Simulation summary

trigonal Al3Pt2 (space group P-3m1), (10-11) top surface, current along [-12-10], single crystal with fully diffuse surfaces by r²SCAN + a Boltzmann size-effect model (remark: not checked against measurements; its bulk resistivity comes from a calculation that missed its lab check) -> square-wire resistivity at 295 K (5 nm wide) 28.5 μΩ cm, square-wire resistivity at 295 K (10 nm wide) 17.2 μΩ cm, square-wire resistivity at 295 K (20 nm wide) 11.2 μΩ cm
AlH3I(ads) → AlH3(ads) + I(ads) on Al-terminated Al3Ti(110) by RPBE//rev-vdW-DF2 (remark: this method puts whole depositions too far uphill) -> reaction energy (each species adsorbed separately) -0.06 eV
clean Ru(0001) surface, band of the in-plane vibration of H bonded to three Ru (the lower in wavenumber of 2 such; one mode per cell) at the reacting site after the step aniline → NHPh* + H* (aniline dissociates at a bond to H), 1.0 nm² cell by rev-vdW-DF2 (remark: such values missed their lab check in r2SCAN+rVV10; the product may have lower forms) -> harmonic wavenumber 737 cm-1
Al in place of one Ti atom 4.2 Å below the Al-terminated γ-TiAl(110) surface, indices of the four-atom cell by RPBE on rescaled rev-vdW-DF2 geometries (remark: the same calculation in rev-vdW-DF2 missed its lab check on pure metals) -> substitution energy (Al taken from solid Al, Ti returned to solid Ti) 0.09 eV
Si(111), with one CH3 on each top Si atom, etch step (*Si)3Si(CH3) + HF(g) + HF(g) → (*Si)2SiF(CH3) + *SiH + HF(g) (HF breaking the Si-Si back bond, with a second HF as the proton's relay), 1.15 nm² cell by r²SCAN+rVV10 (remark: not checked against measurements) -> co-adsorption energy of both molecules before reaction (negative if bound) -0.54 eV, reaction energy (from the separated reactants to the separated products) 0.08 eV, reaction energy (from the separated reactants to the separated products, at the best site found) -0.07 eV, reaction energy (from the separated reactants to the adsorbed products, before desorption) -0.27 eV
F-covered bixbyite Y2O3(111) with 3.1 F atoms per nm², ligand transfer F* + SiCl2(CH3)2 → Cl* + SiFCl(CH3)2, which hands Cl to a top Y atom (originally bonded to 3 O and 3 F), 1.94 nm² cell by RPBE//r²SCAN+rVV10 (remark: not checked against measurements) -> adsorption energy before reaction (negative if bound) 0.04 eV, reaction energy (from the separated reactants to the separated products) -0.23 eV, reaction energy (from the separated reactants to the adsorbed products, before desorption) -0.13 eV, desorption energy of the gaseous product -0.11 eV
dissociative electron attachment to gas-phase OCH2CF3 yielding O⁻ and CF3CH2, parent molecule: 2,2,2-trifluoroethoxyl radical by CCSD(T)//ωB97X-D3(BJ) (remark: not checked against measurements) -> thermochemical threshold energy at 0 K 2.42 eV
alpha-quartz O2Si (space group P3221), Cu-for-Si substitution, in its lowest form at each charge by HSE06 (remark: the supercell may bias an open shell's anisotropy; not checked against measurements) -> slope of the formation energy with tensile biaxial strain in the (001) plane (charge -1, Fermi level at the valence band top) -50 meV/%, slope of the formation energy with tensile strain under uniaxial stress along [100] (charge -1, Fermi level at the valence band top, minimum over orientations) -34 meV/%, slope of the formation energy with tensile strain under uniaxial stress along [100] (charge -1, Fermi level at the valence band top, maximum over orientations) -5 meV/%
monoclinic P21/c ZrO2 doped with 6.25% Ce on the cation sites, stress-free, one quasi-random Zr30Ce2O64 cell by r2SCAN (remark: not checked against measurements) -> mean optical permittivity 4.96
C6H6* on Mo(321) by optB88-vdW//rev-vdW-DF2 (remark: the same calculation in rev-vdW-DF2 missed its lab check on binding energies) -> harmonic free energy of adsorption at 10 Pa (200 °C) -1.08 eV, harmonic free energy of adsorption at 10 Pa (300 °C) -0.82 eV, harmonic free energy of adsorption at 10 Pa (400 °C) -0.57 eV
calcium-doped ZrO2 in the polar Pca2_1 phase, Ca on 3.12% of cation sites with compensating V_O on 1.56% of O sites, clamped to the polar phase's (111) plane at +3% biaxial strain, in its own lowest orientation, one quasi-random Zr31CaO63 cell by LDA (remark: not checked against measurements) -> shortest edge of the pseudocubic cell 5.084 Å, middle edge of the pseudocubic cell 5.092 Å, longest edge of the pseudocubic cell 5.264 Å
non-crystalline In-Ga oxide of metal composition In:Ga = 1:1, O atom (bonded to 2 In and 1 Ga; to 2 In and 2 Ga without the defect; 3.89 Å from the defect) at interstitial H (charge -1; as H on metal; nearest metals Ga at 1.8 Å, In at 2.0 Å, In at 2.7 Å, In at 3.1 Å and In at 3.4 Å) by r2SCAN (remark: such values missed their lab check; a learned potential made the glass; usually not the lowest form at this charge; includes a lasting rearrangement of the glass; the sign means little, as η is near 1) -> quadrupole coupling C_Q of ¹⁷O 3.62 MHz, field-gradient asymmetry η 0.98
gaseous cyclo[C(CH2)CHCHCHCH], 10 Pa in 100 Pa of N2 by unimolecular rate theory on CCSD(T)//PBE0-D3(BJ) (remark: the same calculation in ωB97M-V missed its lab check on main-group rates; faster routes may be missing) -> log10 of an upper bound on the total one-step unimolecular decomposition rate in s⁻¹ (100 °C) -48.2, log10 of an upper bound on the total one-step unimolecular decomposition rate in s⁻¹ (200 °C) -34.4, log10 of an upper bound on the total one-step unimolecular decomposition rate in s⁻¹ (300 °C) -25.3, log10 of an upper bound on the total one-step unimolecular decomposition rate in s⁻¹ (400 °C) -19.0
SiHCH2CHCH2 on the Si-terminated IrSi(011) surface (axes b < a < c) by rev-vdW-DF2 (remark: this method missed its lab check) -> formation energy (against CH4(g), SiH4(g) and H2(g)) 0.76 eV
Ruddlesden-Popper Ca2TiO4, (001) film at 0% biaxial strain, space group Pbca, the ideal Ruddlesden-Popper cell's axes a ≤ b, single domain at 0 K and fixed strain by r²SCAN+rVV10 with PBEsol's Born charges and ε∞ (remark: this method missed its lab check) -> lowest principal static permittivity 18.1, middle principal static permittivity 61.3, highest principal static permittivity 83.1
wurtzite Al0.75Sc0.25N in which Zn replaces 18.8% of the cations and 6.25% of the N sites are left vacant for charge compensation, stress-free, one quasi-random Al27Sc12Zn9N45 cell by r²SCAN+rVV10 -> mean Born effective charge of N (perpendicular to c) -2.67 e, mean Born effective charge of N (along c) -2.85 e
bare C54-TiSi2(001), O atom (bonded to Ru, and to Ti of the surface; one of 2 alike) of intact adsorbed RuO4, coverage 0.64 per nm² by RPBE ΔSCF on r²SCAN+rVV10 geometries (remark: not checked against measurements; the thin slab distorts; the surface is metastable, as it has a lower form; partly dissociated, with a bond stretched by over 18%; at best metastable, as a reacted form is lower; a bond of the surface opens) -> core-level O 1s binding-energy shift (relative to O bonded to Ru in gaseous RuO4, after adding the adsorbate-free surface's work function) -6.19 eV
clean Cu(111) surface, inhibitor layer of benzotriazole (bound by benzotriazole → C6H4N3* + ½ H2), 1.48 nm² cell by optB88-vdW//r²SCAN+rVV10 (remark: r2SCAN+rVV10 missed its lab check on layers' densities and losses) -> saturation coverage (until sites run out or further molecules gain over 0.7 eV less than the first) 4.7 molecules per nm²
HfO2 (space group Pca21), N on O's site next to a vacancy of O, in the lowest form on its migration path by r2SCAN (remark: a rival form or path lies close; not checked against measurements) -> relaxation volume (charge -1, Fermi level at the valence band top) 0.5 Å³, relaxation volume (charge -1, Fermi level at the conduction band bottom) -1.3 Å³
orthorhombic-phase Hf0.5Zr0.5O2 with TiN(111) top and bottom electrodes and 5.6 O atoms added per nm², added F atom (bonded to 1 Zr at 2.24 Å and 3 Ti at 2.26 to 2.42 Å; 1.3 Å outside the electrode's outer plane that the polarization points away from) at F on O's site (1.3 Å outside the electrode's outer plane that the polarization points away from) in a stack by LAK ΔSCF on r²SCAN geometries (remark: atoms' shifts narrowly missed their lab check; one small model of the interface; the oxide has a head-to-head domain wall; the oxide's binding energies are probably too high) -> core-level F 1s binding energy (from the Fermi level, calibrated to one measured line) 687.07 eV
(Lu,Nb)-codoped HfO2 in the non-polar Pbcn phase, with Lu on 3.12% and Nb on 3.12% of cation sites, stress-free, one quasi-random Hf30LuNbO64 cell by PBEsol (remark: not checked against measurements) -> energy relative to the polar Pca21 phase 60.3 meV per formula unit
the gas-phase dissociative ionization e⁻ + BiH3 → BiH2 + H⁺ + 2 e⁻ by PBE0-D3(BJ)//ωB97X-D3(BJ) (remark: not checked against measurements) -> thermochemical threshold energy at 0 K 16.06 eV
Pca2₁ HfO2 with Sc on 6.25% and Nb on 6.25% of the cation sites, stress-free, one quasi-random Hf28Sc2Nb2O64 cell, uniform polarization reversal with oxygen crossing the cation planes, through Pbcm by LDA (remark: not checked against measurements) -> switching barrier 155.3 meV per formula unit, energy of the reversed state relative to the start, with the dopants left in place 0.9 meV per formula unit, spontaneous polarization (half the charge switched along c) 67.2 μC/cm²
cubic AlRu (space group Pm-3m), in uniaxial strain normal to (110), lateral lattice held by r2SCAN (remark: run without spin, though a magnetic state lies lower at the highest stress; past the first instability in r2SCAN) -> volume change (at 18% tensile strain) 18.0 %, volume change (at 21% tensile strain) 21.0 %, volume change (at 24% tensile strain) 24.0 %, volume change (at 27% tensile strain) 27.0 %, volume change (at 30% tensile strain) 30.0 %, volume change (at 33% tensile strain) 33.0 %